Simulation summary

According to r2SCAN+rVV10, one Cl atom on free-standing monolayer h-BN with a single B vacancy whose 3 rim atoms are replaced by O (at the transition state for passing through) (remark: bonds of the sheet break open) has a net spin moment of 1 μB. According to r2SCAN+rVV10, Mg/Hf co-doped rocksalt AlN with 25% Mg and 25% Hf on the cation sites (unstressed, disorder represented by a single Al24Mg12Hf12N48 quasirandom cell) (remark: this method missed its lab check) has an energy relative to the wurtzite phase of 90.3 meV per formula unit. According to rev-vdW-DF2, the elementary step N2H4* → NH2NH* + H* on CO-covered Mo(110) with 7.1 preadsorbed CO per nm² (slab cell with a surface area of 1.12 nm²) (remark: this method missed its lab check on clean surfaces' barriers; any barrier to entering the layer is left out) has an energy of the transition state relative to the gas-phase reactant of -1.25 eV. At the PBEsol on r2SCAN geometries level, In on Ir's site in amorphous Ir45Ta55 (mean over sites) (remark: not checked against measurements; a learned potential made the glass; only 2 sites gave a value) shows a substitution energy (against bulk In and bulk Ir) of 1.52 eV. According to DFT-HSE06, F on O's site next to Ga on Al's site in theta-Al2O3 (C2/m) (charge 0, spin 1/2, on the Al site with 4 O at a mean 1.77 Å and the O site with 3 Al at a mean 1.83 Å, about Cs symmetry, nucleus: O with 3 Al at 1.73 to 1.88 Å, 4.11 Å from the atom with the most spin) (remark: this charge is never the stable one) has an isotropic ¹⁷O hyperfine coupling a of -9.89 MHz, an axial ¹⁷O hyperfine coupling b (A∥ = a + 2b) of -0.67 MHz, a quadrupole coupling eQVzz/h of ¹⁷O of 2.66 MHz, a field-gradient asymmetry η of 0.21, a net spin on the atom (in its Voronoi cell) of 0.005 electrons and a net s spin on the atom (in its PAW sphere) of 0.001 electrons. At the RPBE//rev-vdW-DF2 level, hydrogen loss from adsorbed SiHCH3 (SiHCH3* → SiCH3* + H*) on the Ni/Si-terminated NiSi(010) slab with bulk axes b < a < c (remark: not checked against measurements) shows a reaction energy (each species adsorbed separately) of -0.17 eV. At the transition-state theory on rev-vdW-DF2 with r2SCAN+rVV10's prefactor level, a single In adatom on Si(111), with one Cl on each top Si atom (remark: the same calculation in r2SCAN+rVV10 missed its lab check on barriers; only a scale, as the barrier is under 3 kT) shows a rate per path of hopping in the easiest direction (250 °C) of 1.1e+11 s⁻¹ and a rate per path of hopping in the easiest direction (400 °C) of 1.9e+11 s⁻¹. According to r2SCAN+rVV10, the reaction O-H* + HfCl4 → O-HfCl3* + HCl (first ligand exchange) on hydroxylated m-HfO2(-111) with 2.3 terminal OH, 2.3 bridging OH and 2.3 H2O per nm² (A_cell = 1.31 nm²) (remark: not checked against measurements; includes a rearrangement of the surface; other bonds change too) has an adsorption energy before reaction (negative if bound) of -2.89 eV. According to DFT-r2SCAN, W substituting for Sc at the Σ5 (310)[001] symmetric tilt grain boundary in L12 Al3Sc (areal solute density 1.89 atoms/nm²) has a shortest W-Al distance of 2.71 Å, a shortest W-Sc distance of 3.37 Å and an expansion normal to the boundary, relative to the clean one of -0.12 Å. According to r2SCAN+rVV10, a single Fe adatom at an A step (with a square microfacet) of Ru(0001) (remark: this method missed its lab check on metal adatoms; the slab's magnetism may be an artefact) has an adsorption energy at the step's foot, from the free atom (negative if bound) of -5.178 eV. At the RPBE + defect scattering theory level, interstitial C next to a vacancy of Al in Al8Mo3 (C2/m) (vacancy on the 4i Al site whose nearest neighbor is Mo at 2.55 Å, cell with β = 101°) (remark: not checked against measurements; only the initial slope, as a whole at.% may add far less; may not be converged with the cell's size) shows a residual resistivity in the dilute limit (averaged over directions) of 1800 μΩ cm per at.%. According to transition-state theory on r2SCAN+rVV10, a single Au adatom at a B step (with a triangular microfacet) of Zn(0001) (remark: this method missed its lab check on barriers; the adatom is metastable, as it's lower once it enters or rearranges the surface) has a rate per path of hopping along the step's foot (25 °C) of 1e+06 s⁻¹, a rate per path of hopping along the step's foot (100 °C) of 1.9e+07 s⁻¹, a rate per path of hopping along the step's foot (250 °C) of 5e+08 s⁻¹ and a rate per path of hopping along the step's foot (400 °C) of 3.1e+09 s⁻¹. According to HISS, interstitial B near the interface of HfO2/SiO2 on Si(001) (model 2) (0.0 Å into the amorphous SiO2 from interface 3, the second interface of SiO2 with HfO2, bonded to 2 O at charge +3, bonded to 2 Hf + 1 O at charge -1, Fermi level at the VBM of Si, against α-rhombohedral B) (remark: one site in one model; includes a wider rearrangement of the stack; not converged with the cell's size; its depth differs with its charge; not checked against measurements) has a formation energy (charge +3) of 1.26 eV. At the LAK on r2SCAN geometries level, I-substituted ZnSe (F-43m, 3.12% I occupancy on the Se site, 6.9×10²⁰ cm⁻³) (neutral dopants in a periodic supercell, undoped r2SCAN lattice parameters, without SOC) (remark: the same calculation in HSE06 missed its lab check; the sampled k-points may miss some valleys) shows a rise of the absorption edge (undoped host with as many electrons in jellium) of 1.192 eV, an optical effective mass (undoped host with as many electrons in jellium) of 0.400 m_e and a unscreened plasma energy (undoped host with as many electrons in jellium) of 1.54 eV. According to HSE06 ΔSCF on r2SCAN geometries, an O atom (of a hydroxyl; neighbours Zn at 2.05 Å (which has 5 O), In at 2.20 Å (6 O); H at 0.969 Å; 0.97 Å from the defect) at interstitial H (charge +1; as a hydroxyl; nearest metals Zn at 2.4 Å, In at 2.6 Å, In at 2.8 Å, In at 2.8 Å and In at 3.4 Å) in amorphous oxide of In and Zn in the atomic ratio 2:1 (remark: a learned potential made the glass; includes a lasting rearrangement of the glass; without the cell's charged background, about 0.2 eV higher per unit of positive charge) has a core-level O 1s binding-energy shift (relative to its element's mean in the defect-free film) of 1.37 eV. At the r2SCAN-D4/SMD//B3LYP-D4 level, H3O⁺-mediated hydrolytic rupture of the Zr–N bond of the oxidized zirconium nitride surface model Zr(OH)3-NH2 in aqueous acid (hydrolytic pathway, 1 M etchant, 3 added explicit waters) (remark: this method missed its lab check; the metal has fewer neighbors than in many solids, so may react far more easily than its film; the metal may hold too few waters; ωB97M-V's barriers on metals are below measured ones) shows a Gibbs energy barrier at 25 °C (largest rise from the reactants or any minimum reached first) of 49.8 kJ/mol and a log10 of the Eyring rate per bond in s⁻¹ (25 °C, 1 mol/L of etchant) of 4.1.